First-principles data

YRh2B2C in Fmmm
functional: DFT-r2SCAN
a: 5.331 Å
b lattice parameter: 5.334 Å
unit-cell parameter c: 10.35 Å
calculated density: 7.409 g cm⁻³
average distance from each atom to its closest neighbor: 1.918 Å
Rh–neighbour distance averaged over the 4 closest atoms: 2.179 Å

MoSTe in P6_3mc
functional: r²SCAN+D3(BJ)
a: 3.347 Å
unit-cell parameter c: 13.09 Å

In4AlAs3Sb2 in R3m
functional: DFT-r2SCAN
a: 4.383 Å
unit-cell parameter c: 53.98 Å

AlSCl in C2/m, Se-on-S substitution, 1 in 12
functional: r²SCAN+D3(BJ)
a: 13.67 Å
b lattice parameter: 3.654 Å
unit-cell parameter c: 6.464 Å
average bond length at the dopant site (3 nearest neighbors): 2.414 Å
ΔV/V (per-atom volumes): 0.981 %

FeAl3 in P4_2/mnm
functional: DFT-HSE06
a: 6.203 Å
unit-cell parameter c: 6.262 Å
calculated density: 3.771 g cm⁻³
average distance from each atom to its closest neighbor: 2.342 Å
Fe–neighbour distance averaged over the 9 closest atoms: 2.424 Å
observed: FeAl3 (C2/m): density 3.896 g/cm³

ordered Sn0.25Si0.25Ge0.5 in Pmm2, Pb-on-Sn substitution (site 3 of 3), 25% Pb
functional: DFT-r2SCAN
a: 4.132 Å
b lattice parameter: 8.288 Å
unit-cell parameter c: 11.76 Å
average bond length at the dopant site (4 nearest neighbors): 2.672 Å
ΔV/V (per-atom volumes): 1.267 %

ordered In0.2Ga0.8As0.2Sb0.8 in R3m
functional: DFT-r2SCAN
a: 4.333 Å
unit-cell parameter c: 53.25 Å
calculated density: 5.499 g cm⁻³
average distance from each atom to its closest neighbor: 2.619 Å
min. internuclear distance: 2.463 Å

WSe2 in P-6m2
functional: r²SCAN+rVV10
a: 3.303 Å
unit-cell parameter c: 26.51 Å

I in Cmcm
functional: r²SCAN+D3(BJ)
a: 7.224 Å
b lattice parameter: 5.064 Å
unit-cell parameter c: 9.369 Å

In3GaAl3N7 in R3m, S-on-N substitution (site 3 of 7), 1 in 21
functional: DFT-r2SCAN
a: 3.320 Å
unit-cell parameter c: 57.98 Å
average bond length at the dopant site (4 nearest neighbors): 2.393 Å
ΔV/V (per-atom volumes): 3.730 %

Ta8Nb5 in P-1
functional: DFT-r2SCAN
a: 5.473 Å
b lattice parameter: 5.478 Å
unit-cell parameter c: 8.109 Å

ordered Sc0.125In0.375Al0.5N in C2
functional: DFT-r2SCAN
a: 6.646 Å
b lattice parameter: 9.135 Å
unit-cell parameter c: 6.644 Å